Calculated properties

Task: estimate the r2SCAN result for Sr3HoRhO6 [R-3c] (at 300 K).
Answer: intragranular κ_lat along the a axis (grain size 100 nm) 3.0 W/m-K, b-axis lattice thermal conductivity of a single 100 nm grain 3.0 W/m-K and c-axis κph within one 100 nm crystallite 5.4 W/m-K

Task: estimate the r2SCAN result for Na2ZnPt2O6 [C2/m, No. 12] (absolute temperature 600 K).
Answer: intragranular κ_lat along the a axis (grain size 100 nm) 4.4 W/m-K, b-axis lattice thermal conductivity of a single 100 nm grain 3.9 W/m-K and c-axis κph within one 100 nm crystallite 1.3 W/m-K

Task: estimate the r²SCAN+rVV10 result for Ca5Se4S [Immm] (at 600 K).
Answer: intragranular κ_lat along the a axis (grain size 100 nm) 3.8 W/m-K, b-axis lattice thermal conductivity of a single 100 nm grain 4.0 W/m-K and c-axis κph within one 100 nm crystallite 2.7 W/m-K

Task: estimate the r2SCAN result for tetragonal arsenic anhydride (absolute temperature 300 K).
Answer: intragranular κ_lat along the a axis (grain size 100 nm) 2.5 W/m-K, b-axis lattice thermal conductivity of a single 100 nm grain 2.5 W/m-K and c-axis κph within one 100 nm crystallite 6.8 W/m-K

Task: estimate the r²SCAN+U result for Ga2AlVO6 [C2/c, No. 15] (absolute temperature 600 K).
Answer: intragranular κ_lat along the a axis (grain size 100 nm) 5.0 W/m-K, b-axis lattice thermal conductivity of a single 100 nm grain 6.0 W/m-K and c-axis κph within one 100 nm crystallite 7.6 W/m-K

Q: What does r²SCAN+rVV10 give for LaBi3S6 [P21/m, No. 11] (absolute temperature 300 K)?
A: The intragranular κ_lat along the a axis (grain size 100 nm) is 0.79 W/m-K, the b-axis lattice thermal conductivity of a single 100 nm grain is 2.0 W/m-K and the c-axis κph within one 100 nm crystallite is 0.66 W/m-K.

Q: What does r²SCAN+rVV10 give for Al2Te5 [C2/m, No. 12] (absolute temperature 600 K)?
A: The intragranular κ_lat along the a axis (grain size 100 nm) is 0.29 W/m-K, the b-axis lattice thermal conductivity of a single 100 nm grain is 2.7 W/m-K and the c-axis κph within one 100 nm crystallite is 0.46 W/m-K.

Q: What does r²SCAN+U give for PbCrO(BO3) [Pnma, No. 62] (absolute temperature 300 K)?
A: The intragranular κ_lat along the a axis (grain size 100 nm) is 2.6 W/m-K, the b-axis lattice thermal conductivity of a single 100 nm grain is 5.4 W/m-K and the c-axis κph within one 100 nm crystallite is 3.6 W/m-K.